First-principles data

LAK on r²SCAN geometries predicts that an O atom (bonded to 2 Ga and 1 Zn; 2.75 Å from the defect) at an O vacancy holding two H (charge 0; as two H on metals; the missing O was bonded to 1 In, 1 Ga and 2 Zn; nearest metals Ga at 1.9 Å, Zn at 2.2 Å, In at 2.4 Å, Zn at 2.5 Å and Ga at 3.5 Å) in amorphous InGaZnO4 (cooled at 3 K/ps) (remark: such values missed their lab check; a learned potential made the glass) has a quadrupole coupling C_Q of ¹⁷O of 4.29 MHz.

transition-state theory on HSE06-D3(BJ)//r²SCAN+rVV10 with a ωB97M-V cluster correction predicts that the reaction Ga(CH3)3(g) + H* → Ga(CH3)2* + CH4(g) (exchange with a surface group; the two bonds swap partners) at a surface Si atom on H-saturated Si(001)-(2×1) surface (2.36 nm² supercell) (remark: not checked against measurements) has a log10 of the rate constant of crossing the barrier in s⁻¹ (from the adsorbed state, 800 °C) of 5.6 and a log10 of the rate constant of crossing the barrier in s⁻¹ (from the adsorbed state, 1000 °C) of 6.6.

RPBE gives intergranular diffusion of Cr along the Σ5 (310)[001] symmetrical tilt boundary in fcc Au (remark: the same calculation in r2SCAN missed its lab check; may depend on the cell's width) a migration barrier of the pair of substitutional Cr and a vacancy on Au sites (along [001]) of 0.57 eV.

ωB97M-V//ωB97X-D3(BJ) predicts that the gas-phase ion-pair formation e⁻ + SiH(OEt) → SiH⁻ + OEt⁺ (rearranged) + e⁻ (remark: not checked against measurements) has a thermochemical threshold energy at 0 K of 9.80 eV.

r²SCAN+rVV10//rev-vdW-DF2 predicts that the reaction AlH(Cp)* → Al(Cp)* + H* on Al-terminated Al3Ti(110) (remark: this method puts whole depositions too far uphill) has a reaction energy (each species adsorbed separately) of -0.05 eV.

HSE06 predicts that an interstitial Au atom in beta-silicon nitride (charge -2, spin 1/2, about Cs symmetry, nucleus: Si with 5 N at 1.73 to 2.05 Å, 3.58 Å from the atom with the most spin) (remark: this charge is never the stable one; the isotropic part lacks core polarization) has an isotropic ²⁹Si hyperfine coupling a of -11.8 MHz and an axial ²⁹Si hyperfine coupling b (A∥ = a + 2b) of -2.23 MHz.

r²SCAN on HSE06 geometries gives a P-for-N substitution in wurtzite aluminum nitride (charge +3, spin 1/2, about C1 symmetry, nucleus: Al with 4 N at 1.87 to 1.91 Å, 4.98 Å from the atom with the most spin) (remark: a lower, rearranged state exists) a net spin on the atom (in its Voronoi cell) of 0.008 electrons.

rev-vdW-DF2//r²SCAN+rVV10 gives Hf(NO3)4 adsorbed on a full inhibitor layer of butanethiol (bound by BuSH → C4H9S* + ½ H2; 5.7 per nm²) on bare Ru(0001) surface (1.57 nm² supercell) (remark: not checked against measurements; the adsorbed precursor is ionized, so this holds only at about one per cell) a molecular adsorption energy (negative if bound) of -0.79 eV.

r2SCAN predicts that P on C's site next to interstitial N in 4H-SiC (space group P63mc) (4H polytype, charge 0, on the C site with 4 Si at 1.88 to 1.90 Å) has a Bader charge of Si (one atom 4.0 Å from the defect's centre) of 2.77 e, a Bader charge of C (mean over 2 atoms 4.1 Å from the defect's centre) of -2.75 e, a Bader charge of Si (one atom 4.3 Å from the defect's centre) of 2.72 e and a Bader charge of Si (one atom 5.1 Å from the defect's centre) of 2.74 e.

ωB97M-V//ωB97X-D3(BJ) predicts that the gas-phase dissociation Si(nBu)F2⁺ → Si(nBu)F + F⁺ (remark: not checked against measurements) has a dissociation energy at 0 K of 15.63 eV.

PBEsol gives rutile TiO₂ codoped with 1 Nd_Ti and 1 F_O per 8 f.u. (lowest-energy configuration found, relaxed to zero stress, space group P1, ideal rutile axes with a ≤ b, single domain at 0 K and constant strain) (remark: the same calculation in r2SCAN+rVV10 missed its lab check; the rutile cell is partly reconstructed; the cell is polar, so this may be a frozen ferroelectric's response; undoped rutile TiO2 comes out much too soft) a lowest principal static permittivity of 14.1, a middle principal static permittivity of 46.8 and a highest principal static permittivity of 53.9.

HSE06 ΔSCF on r²SCAN geometries predicts that a complex of an O interstitial and an O interstitial in monoclinic zirconium dioxide (space group P2₁/c, #14) (charge -2, atom: O with 1 O at 1.44 Å and 4 Zr at 2.09 to 2.74 Å, part of the defect) (remark: such values missed their lab check) has a core-level O 1s binding-energy shift (relative to the mean over O's sites in the perfect crystal) of 1.28 eV.

ωB97M-V//ωB97X-D3(BJ) gives gaseous RuH2(PF3)3 (name: dihydridotris(trifluorophosphine)ruthenium) a Ru 4d share of the orbital emptied by vertical ionization of 91 % and a root-mean-square radius of the orbital emptied by vertical ionization of 1.2 Å.

HISS gives an interstitial O2 molecule in amorphous In-Zn oxide (In:Zn = 1:2) (at a site beside a void where it rests at charge 0 as a triplet O2 molecule, with O bonded to no metal, and O bonded to Zn at 2.34 Å, Zn at 2.44 Å) (remark: a learned potential made the glass; not checked against measurements, and a related check on crystals missed; one site in one model; includes a lasting rearrangement of the glass) an effective correlation energy U of 0.68 eV.

ωB97M-V//ωB97X-D3(BJ) predicts that the gas-phase dissociation GaH(OtBu) → Ga(OtBu) + H (remark: not checked against measurements) has a bond dissociation energy at 0 K of 1.00 eV.

HSE06-D3//r²SCAN+rVV10 gives OH adsorbed on hydroxylated α-Al2O3(0001), with 15.3 bridging OH per nm² (coverage 0.73 per nm², reacted: OH2 (with H from the surface, unbound)) (remark: not checked against measurements; other products may be lower) a reactive adsorption energy from the gas (negative if exothermic) of -0.88 eV.

LAK + Landauer transport predicts that the junction of (001)-oriented rock-salt ZrN with (111)-oriented face-centered cubic rhodium (sequence from the lowest layer up, 3:5 near-coincidence of surface cells, strains within 1.2%, 14° rotation between one crystal's close-packed rows and the next's) (remark: the same calculation in r2SCAN missed its lab check on sharp joins of pure metals; an idealized interface) has a specific resistance of 9.28 fΩ m², a mean electron reflection probability (incident from the lower ZrN) of 90.4 %, a mean electron reflection probability (incident from the upper Rh) of 95.5 % and a Landauer conductance per area of 0.1002 ×10¹⁵ S/m².

r²SCAN+rVV10 predicts that one HCl molecule in a-SiCN:H with 21 at.% H (modeled as Si₄₆N₃₂C₂₆H₂₈) (static geometry at the minimum-energy site of one simulation cell, centre 2.68 Å from the closest atom of the guest-free glass, closest contact H···N = 1.68 Å) (remark: the glass is a bond-switching model; for the intact gas, which may also react with the glass) has a Bader charge of the molecule of -0.09 e, a bond length in the molecule of 1.361 Å, a largest displacement of an atom of the glass of 0.15 Å and a strain energy of the glass of 0.06 eV.

optB88-vdW//rev-vdW-DF2 predicts that Mo(HN(CH3)2)(NH2) adsorbed on Mo/N-terminated β-Mo2N(001) (remark: the same calculation in rev-vdW-DF2 missed its lab check) has a formation energy (against Mo(s), CH4(g), NH3(g) and H2(g)) of 0.63 eV.

RPBE-D3//r²SCAN+rVV10 gives atomic H adsorbed on α-cristobalite SiO2(101) with 2.4 OSiMe3 and 2.4 OH per nm² (coverage 0.61 per nm², reacted: CH4 (with CH3 from the surface, unbound)) (remark: not checked against measurements; one of several forms of this termination; other products may be lower) a reactive adsorption energy from the gas (negative if exothermic) of -1.26 eV.

r²SCAN + SOC predicts that Hf6NiSb2 (space group P-62m) (r2SCAN structure) has a ballistic conductance per area (across the (0001) plane) of 0.760 ×10¹⁵ S/m², a ballistic conductance per area (across the (10-10) plane) of 0.133 ×10¹⁵ S/m², a ballistic conductance per area (across the (11-20) plane) of 0.134 ×10¹⁵ S/m² and a ballistic conductance per area (across the (10-11) plane) of 0.671 ×10¹⁵ S/m².

HSE06 on r²SCAN+rVV10 geometries gives TiO₂:Sc,Ta (α-PbO₂ type, 2 Sc_Ti + 2 Ta_Ti per 8 f.u.) (lowest-energy config. found, stress = 0, SG P1̄) (remark: not checked against measurements; the α-PbO2-type cell's phonons weren't tested) a calculated band gap of 4.64 eV.

scalar-relativistic PBE0 gives an isolated neutral Ar–Xe atom pair (zero of energy at infinitely separated atoms, lowest electronic state obtained) (remark: the same calculation in r2SCAN missed its lab check on noble gases' repulsion below 80 eV) an interaction energy (3.25 Å apart) of 0.149 eV, an interaction energy (3.5 Å apart) of 0.054 eV and an interaction energy (3.75 Å apart) of 0.016 eV.

rev-vdW-DF2 predicts that CH₃N(CH₃)CHC(CH₃)(O)O* → CH₃N(CH)CH₃* + CH₃C(O)O* on Cu(111) has a C-C distance in the transition state (breaking bond) of 1.86 Å, a magnitude of the transition state's imaginary frequency (rigid slab) of 374 cm-1, a net Bader charge on the adsorbate in the transition state of -0.76 e and a zero-point correction to the forward barrier of -0.06 eV.

r2SCAN predicts that F on O's site next to interstitial N in monoclinic HfO2 (space group P21/c) (in its lowest form at each charge) (remark: the pair may not be bound; not checked against measurements) has a transition level above valence band (+2/0) of 1.43 eV, a pressure coefficient of the transition level's height above the valence band (+2/0) of 12 meV/GPa and a pressure coefficient of the transition level's depth below the conduction band (+2/0) of -7 meV/GPa.

a collision-limit estimate on PBE0-D3(BJ) gives the gas-phase reaction GeH2(AsH3) → GeH2 + AsH3 (remark: not checked against measurements) a log10 of an upper bound on the high-pressure rate constant in s⁻¹ (200 °C) of 7.5, a log10 of an upper bound on the high-pressure rate constant in s⁻¹ (300 °C) of 9.0 and a log10 of an upper bound on the high-pressure rate constant in s⁻¹ (400 °C) of 10.1.

ωB97M-V//r²SCAN+rVV10 predicts that the reaction Ti* + 4 F* + 4 Hacac(g) → Ti vacancy + Ti(acac)4(g) + 4 HF(g) at a top Ti atom (originally bonded to 4 O and 2 F) on fluorinated anatase TiO2(101), with 10.3 F per nm² (1.16 nm² cell) (remark: r2SCAN+rVV10 missed its lab check on which materials etch) has an overall reaction energy per atom removed of 4.97 eV.

LDA gives perovskite SrTiO₃ with 1 Ti replaced by C in a supercell of 8 formula units (stress-free, space group P1, pseudocubic axes a ≤ b ≤ c, single domain at 0 K and fixed strain) (remark: the same calculation in r2SCAN+rVV10 missed its lab check; the cell is polar, so this may be a frozen ferroelectric's response; omits the quantum motion that keeps real SrTiO3 non-polar) a permittivity between fields of ±1 MV/cm (along b) of 91.1, a polarization induced by 1 MV/cm (along b, in the stiffer sense) of 7.67 μC/cm², an energy density stored at 1 MV/cm (along b, in the stiffer sense) of 3.62 J/cm³, a polarization induced by 1 MV/cm (along b, in the softer sense) of 8.29 μC/cm² and an energy density stored at 1 MV/cm (along b, in the softer sense) of 3.90 J/cm³.

HSE06 gives amorphous gallium zinc oxide (Ga:Zn = 1:2 in atomic ratio) with interstitial hydrogen (average of all samples) (remark: a learned potential made the glass; the activation energy is too high, to judge by measurements) a long-range migration barrier from the deepest site (charge +1) of 1.44 eV.

ωB97M-V without VV10//ωB97X-D3(BJ) predicts that gaseous InF3 (name: indium trifluoride) (remark: not checked against measurements) has a mean static electronic polarizability of 4.49 Å³.

r²SCAN+rVV10 predicts that polar orthorhombic (Pca21) ZrO2 with Al on 6.25% of the cation sites and compensating vacancies on 1.56% of the O sites ((111) film at -1% biaxial strain, one quasi-random Zr30Al2O63 cell, uniform polarization reversal with oxygen crossing the cation planes, through Pbcm) (remark: the polar phase is strongly distorted) has a mean travel of the anions relative to the cations of 0.778 Å and an effective charge of an anion over its travel of -2.01 e.

transition-state theory on optB88-vdW//r²SCAN+rVV10 gives the reaction [CH3O]* + Hf(NMe2)4 → NMe2* + [CH3O]Hf(NMe2)3 (Hf(NMe2)4 = tetrakis(dimethylamido)hafnium) at a full inhibitor layer of trimethoxy(propyl)silane (bound by Si(nPr)(OMe)3 → SiC5H13O2* + CH3O*; 1.7 per nm²) on bare TiN(100) surface (10 Pa gas pressure, 1.78 nm² cell) (remark: not checked against measurements; other bonds change too; the separated products may be too high; with estimated vibrations) a Arrhenius activation energy of desorption of the gaseous product (250 °C) of 1.32 eV and a log10 of the rate constant of desorption of the gaseous product in s⁻¹ (250 °C) of 9.9.